Calculated properties

[optB86b-vdW] MoGe₂N₄/MoGe₂N₄ bilayer at 0° twist in AbBcBbA BcCaCcB registry, site letters run upward through the stack, cations lowercase and anions uppercase (remark: not checked against measurements): valence band maximum relative to the vacuum above = -5.552 eV, conduction band minimum relative to the vacuum above = -4.698 eV
[rev-vdW-DF2] a bilayer of WSiGeN4 (N-Si-N-W-N-Ge-N from the bottom) on WSi2N4 in AbBcBbA CbBaBbC stacking, sites lettered from the bottom, anions in capitals, strained to a common lattice (remark: not checked against measurements): valence band maximum relative to the vacuum above = -5.791 eV, conduction band minimum relative to the vacuum above = -3.954 eV
[LDA] 1L In₂SSe₂ (α-In₂Se₃ prototype, bottom→top S-In-Se-In-Se), reversed polarity (4-fold metal at top), cell clamped to the polar one (4-fold metal at bottom) (remark: not checked against measurements): valence band maximum relative to the vacuum above = -5.342 eV, conduction band minimum relative to the vacuum above = -4.370 eV
[optB86b-vdW] AbC/BcA-stacked PtSSe over SnS₂ (S, Pt and Se planes from the bottom up), atomic planes listed from the bottom, A/B/C for anions, layers strained to share one in-plane unit cell (remark: not checked against measurements): valence band maximum relative to the vacuum above = -5.546 eV, conduction band minimum relative to the vacuum above = -4.699 eV
[PBEsol] an α-In2Se3-type monolayer of In2SeTe2 (Te-In-Se-In-Te from the bottom), relaxed from a polar start, fourfold metal below and sixfold above (remark: not checked against measurements): valence band maximum relative to the vacuum above = -5.604 eV, conduction band minimum relative to the vacuum above = -4.713 eV
[r²SCAN+rVV10] 1L SiGeSeTe (SnS-type, top Si/Te, bottom Ge/Se), relaxed from a polar initial structure (remark: not checked against measurements; another form is lower than the polar one): valence band maximum relative to the vacuum above (at 0.78 of the way from Γ to X) = -4.169 eV, conduction band minimum relative to the vacuum above (at 0.72 of the way from Γ to X) = -3.433 eV
[rev-vdW-DF2] heterobilayer of parallel GaSe-type AlS stacked on HfS₂ in the AbC AbbA configuration, atomic planes listed from the bottom, A/B/C for anions, layers strained to share one in-plane unit cell (remark: not checked against measurements): valence band maximum relative to the vacuum above = -6.284 eV, conduction band minimum relative to the vacuum above = -5.308 eV
[HSE06 on r²SCAN+rVV10 geometries] 1L Al₂SSe₂ (α-In₂Se₃ prototype, bottom→top S-Al-Se-Al-Se), polar starting point (bottom metal in tetrahedra, top metal in octahedra), relaxed (remark: not checked against measurements; another form is lower than the polar one): valence band maximum relative to the vacuum above (at 0.20 of the way from Γ to M) = -6.946 eV, conduction band minimum relative to the vacuum above (at M) = -4.963 eV
[LDA] bilayer of H-MoSTe (S-Mo-Te from the bottom) in AbA CaC stacking, site letters run upward through the stack, cations lowercase and anions uppercase (remark: not checked against measurements; rough, as the gap is nearly or fully closed): valence band maximum relative to the vacuum above = -3.551 eV, conduction band minimum relative to the vacuum above = -3.545 eV
[rev-vdW-DF2 with spin-orbit coupling] bilayer of MoSiGeN4 (N-Si-N-Mo-N-Ge-N from the bottom) in AbBcBbA BcCaCcB stacking, site letters run upward through the stack, cations lowercase and anions uppercase (remark: not checked against measurements): valence band maximum relative to the vacuum above (at Γ) = -5.944 eV, share of the valence band maximum on layer 1 from the bottom = 3 %, share of the valence band maximum on layer 2 from the bottom = 97 %, conduction band minimum relative to the vacuum above (at K) = -5.023 eV, share of the conduction band minimum on layer 1 from the bottom = 100 %, share of the conduction band minimum on layer 2 from the bottom = 0.00 %
[HSE06 on r²SCAN+rVV10 geometries] parallel bilayer GaS with AbbA BccB stacking, biaxial strain of +2%, stacking sequence read from the bottom up, capital letters denote anions (remark: not checked against measurements): valence band maximum relative to the vacuum above (at 0.14 of the way from Γ to K) = -6.386 eV, share of the valence band maximum on layer 1 from the bottom = 50 %, share of the valence band maximum on layer 2 from the bottom = 50 %, conduction band minimum relative to the vacuum above (at M) = -3.691 eV, share of the conduction band minimum on layer 1 from the bottom = 47 %, share of the conduction band minimum on layer 2 from the bottom = 53 %
[HSE06 on r²SCAN+rVV10 geometries] 6-layer stack of WSe₂ in AbA CaC AbA CaC AbA BcB stacking, site letters run upward through the stack, cations lowercase and anions uppercase (remark: not checked against measurements): valence band maximum relative to the vacuum above (at Γ) = -5.288 eV, share of the valence band maximum on layer 1 from the bottom = 2 %, share of the valence band maximum on layer 2 from the bottom = 13 %, share of the valence band maximum on layer 3 from the bottom = 27 %, share of the valence band maximum on layer 4 from the bottom = 29 %, share of the valence band maximum on layer 5 from the bottom = 22 %